DFT results

HgAs2 (Pna21), temperature: 900, bands: hse06, carriers: electrons, doping: 19 by strained cells' levels (r²SCAN, without spin-orbit coupling) → deformation potential Ξ of the conduction band 4.0 eV
Sc3Pd7Au2 (Cmmm), spin-orbit: if heavy by Ziman's formula (on r²SCAN's electron-phonon coupling, with PBEsol's spin-orbit correction) → relative increase in electron-phonon resistivity with temperature at 300 K in r²SCAN (spin-orbit correction included, if any) 0.367 % per K
HfV3O6 (P1) by r²SCAN+U → bulk elastic modulus 204 GPa
Cu(CO)(BF4) (R3m), (01-15)-oriented surface by DFT (r2SCAN) → surface formation energy 0.15 J m⁻²
Cs2I4O11 (P1), temperature: 300 by Boltzmann equation in the hybrid HSE06 → average phonon linewidth as a percentage of frequency at 300 K from a BTE calculation at the HSE06 level 25.10 %
Sr3Mg6Sn2Si3(20-23) surface (P6_3/m) by DFT (r2SCAN) (remark: perhaps lowered by a distortion) → surface formation energy 0.80 J m⁻²
magnesiochromite (MgCr2O4), temperature: 600 by r²SCAN+U → four-phonon contribution to the total scattering rate of heat-carrying phonons at 600 K (BTE, r2SCAN+U) 6.8 %, MFP above which phonons contribute half of κ_L at 600 K from the Boltzmann transport equation with r²SCAN+U 87.7 nm
CuBTe2 (I-42d), carriers: holes by a model fitted to full electron-phonon transport (PBEsol, on bands fitted to HSE06's, with spin-orbit coupling) → optimised power factor S²σ for hole doping (directional mean, model calibrated on full matrix elements) 59 μW/(cm K²)
WRe2C2 (P6_3/mmc) by time-dependent r²SCAN → energy loss at the strongest EEL peak by time-dependent density functional theory 29.1 eV
K4ZnSeS2 (P-1), temperature: 200 by Boltzmann equation in the hybrid HSE06 → average lattice thermal conductivity at 200 K from the Boltzmann transport equation (HSE06) 0.56 W/m·K, lattice thermal conductivity along the least conductive direction at 200 K (BTE, HSE06) 0.43 W/m·K, ratio of maximum to minimum directional lattice thermal conductivity at 200 K from the Boltzmann transport equation with HSE06 1.63, average phonon linewidth as a percentage of frequency at 200 K from a BTE calculation at the HSE06 level 6.38 %, relative coherence contribution to the lattice thermal conductivity at 200 K (BTE, HSE06) 39.06 %
ZnCoS2 (Pmc2_1) by r²SCAN+rVV10 → theoretical bandgap 1.33 eV
Nd3Ni2TaO9 (P2_1/c) by Boltzmann equation in r²SCAN+U (remark: without scattering by spins) → isotropically averaged lattice contribution to the thermal conductivity at 300 K (DFT+U, r2SCAN functional) 3.20 W/m·K
La4Mg2N4S (P-3m1) by r²SCAN+rVV10 → ΔH_f -1.48 eV/atom
ZnNb4S8 (F-43m) by r²SCAN+rVV10 → volumetric mass density 4.62 g/cm3, ΔE vs. competing phases 38 meV per atom, energy of cohesion 5.32 eV/atom
LiSiS (R-3m) by r²SCAN+D4 → mean atomic volume 18.5 A^3/atom
CuSbTe2 (C2/m) by derived from AMSET without the carriers' screening of phonons (r²SCAN's bands fitted to HSE06's, with spin-orbit coupling), and from the phonons' Boltzmann equation (r²SCAN+rVV10) → maximum p-type thermoelectric figure of merit at 600 K (κ_L scaled from 300 K) 1.37
W2Si3O12(001) surface (Pbcn) by DFT (r2SCAN) → surface formation energy 0.92 J m⁻²
Ca2AlTaN4(100) surface (I-4) by DFT (r2SCAN) → surface formation energy 1.57 J m⁻²
MgNi3O7 (P6_3), temperature: 300, mass of: Mg, mass: 6.0 by Boltzmann equation in r²SCAN, with Mg's mass set to 6 → relative coherence contribution to the lattice thermal conductivity at 300 K (BTE, r2SCAN, one element's mass changed) 2.19 %, 4-phonon to total scattering rate ratio τ_4ph⁻¹/τ_tot⁻¹ for heat-carrying modes with one element's mass rescaled (phonon BTE, r2SCAN, 300 K) 3.4 %, phonon mean free path at 50% cumulative lattice thermal conductivity at 300 K (BTE, r2SCAN, one element's mass changed) 93.1 nm, lattice thermal conductivity along the a axis at 300 K from the Boltzmann transport equation in r2SCAN with the atomic mass of one element changed 37.60 W/m·K, b-axis lattice thermal conductivity at 300 K (BTE, r2SCAN) with the atomic mass of one element changed 37.60 W/m·K, phonon thermal conductivity in the c direction at 300 K from the BTE with r2SCAN force constants and one element assigned a different mass 6.84 W/m·K
Lu2W3O12 (Pbcn) by r²SCANh → ε(0) 6.0
SrThAs2 (I41/amd), temperature: 300, grain: 50 by Boltzmann equation in PET-OMat, on a structure that the potential relaxed and DFT didn't → off-diagonal fraction κ_OD/κ_L at 300 K (phonon Boltzmann transport, MLFF) 3.77 %, 4ph share of the total scattering rate of heat-carrying phonons at 300 K (phonon BTE with an ML potential) 11.2 %, phonon mean free path at 50% cumulative lattice thermal conductivity at 300 K (BTE, machine-learning potential) 27.0 nm, a-axis lattice thermal conductivity at 300 K (BTE, machine-learned potential) 7.50 W/m·K, κ_ph,b (300 K, MLIP + BTE) 7.50 W/m·K, lattice thermal conductivity along the c axis at 300 K (BTE, MLIP) 4.11 W/m·K
SrAg4Sb2 (R-3m) by r²SCAN+rVV10 → magnetic moment per atom 0.00 Bohr magnetons per atom
WReS3Br (P-1) by r²SCAN+rVV10 → ΔH_f -0.63 eV/atom
CaZn2As2 (P-3m1) by DFT (r2SCAN) → shear modulus 41 GPa, elastic modulus 102 GPa
Li2HgGeSe4 (P-42m) by DFT (r2SCAN) → mean atomic volume 24.9 A^3/atom
MgBeO2 (I-42d) by DFT (r2SCAN) → clamped-ion permittivity ε_∞ computed with the r2SCAN functional 2.92
Li2SiSb (P4/mmm) by the RPA on formation and cohesion (on r²SCAN's orbitals) → RPA formation energy -0.23 eV/atom, RPA cohesive energy 2.74 eV/atom
AgScSe2 (R3m) by r²SCAN+rVV10 → shear modulus 16 GPa, elastic modulus 45 GPa
Sr4SnO6 (R-3c) by hybrid DFT (HSE06) → theoretical minimum direct energy gap 4.76 eV, theoretical E_g (with SOC) 4.72 eV, volumetric mass density 5.53 g/cm3, ΔE vs. competing phases 26 meV per atom
HfWRe2N6(231) surface (Amm2) by DFT (r2SCAN) → surface formation energy 2.44 J m⁻²
ordered K0.5Na0.5InO2 (R-3m), wavelength: 248, thickness: 2000, diameter: 50, bias: 3, gap: HSE06, bands: semilocal, hole mobility: 1 by a device simulation on DFT inputs (remark: with an input set by hand) → μ_p in the photodiode 1.0 cm2/V·s
Bi2Po5 (R-3m) by r²SCAN+D4 → majority-minus-minority spin polarisation of the current 0.00 %, root mean square Fermi velocity 10.84 10⁵ m/s, plasma energy along the a direction 7.30 eV, plasma energy along the b direction 7.30 eV, c-axis plasma frequency 6.06 eV, lowest plasma frequency ω_p along any direction 6.06 eV